amorphous indium zinc oxide with an atomic In:Zn ratio of 1:3, O atom (bonded to 2 In and 2 Zn at 2.05 to 2.18 Å), non-defective cell, melt-quench realization 1
functional: LAK on r2SCAN geometries
remark: such values missed their lab check; a learned potential made the glass
¹⁷O quadrupolar coupling constant C_Q: -1.91 MHz

an isolated pair of neutral Ta and W atoms, lowest electronic state found, the interaction energy over the bare nuclei's repulsion
functional: scalar-relativistic r2SCAN
remark: not checked against measurements
interatomic screening function at 1 Å separation: 0.00332

supported Rh cluster of 3 atoms on α-SiO$_2$(101) (cristobalite) with 4.9 single SiOH/nm², non-reacted adsorption configuration
functional: r2SCAN+rVV10
remark: this method missed its lab check; may include a change of the surface itself; rests on an intact structure that is metastable against reacting with the surface; the flat form isn't level
energy of the heaped or upright form less the flat-lying form: -0.21 eV

surface reaction HF(ads) → F(ads) + H(ads) on N/Ti-terminated TiN(100)
functional: optB88-vdW//rev-vdW-DF2
remark: the same calculation in rev-vdW-DF2 missed its lab check; no saddle, as the path falls straight to the products; a reactant or product has no intact minimum
highest energy on the proposed pathway, relative to the vapour-phase reactant: -0.59 eV

4H-SiC, F at the C position adjacent to Ti at the Si position, 4H polytype, charge -1, C1 symmetry, atom: the defect's F, with 1 Si and 1 Ti as neighbours
functional: r2SCAN
Einstein frequency along the stiffest axis (all other atoms fixed): 751 cm⁻¹
Einstein wavenumber along the intermediate principal axis (all other atoms fixed): 229 cm⁻¹
lowest principal Einstein frequency of the atom with the rest of the lattice held fixed: 222 cm⁻¹

β-Si$_3$N$_4$, Au at an interstitial site, charge -2, spin 1/2, about Cs symmetry, nucleus: Si with 4 N at 1.69 to 1.75 Å, 3.17 Å from the atom with the most spin, mean of 2 alike
functional: DD-PBE0 on HSE06 geometries
remark: this charge is never the stable one
local spin population from Voronoi analysis: 0.014 electrons

unsupported 2-cation-layer ZrO$_2$ (111) slab cleaved from the monoclinic P21/c phase, nothing adsorbed on either face
functional: r2SCAN+rVV10
remark: not checked against measurements
effective CN in cation plane 1, numbered from the surface inward and averaged over both faces: 5.5

loss of one H atom from adsorbed CH$_3$N(CH$_2$)CH$_3$ to the Al/Sc-terminated Al$_3$Sc(111) surface, leaving CH$_3$N(CH$_2$)CH$_2$* and H*
functional: rev-vdW-DF2
breaking C-H bond distance at the TS: 1.76 Å
magnitude of the imaginary frequency at the transition state in the rigid-slab approximation: 854 cm⁻¹
q$_{ads}$(TS), net Bader charge: -1.45 e
zero-point energy contribution to the forward activation barrier: -0.20 eV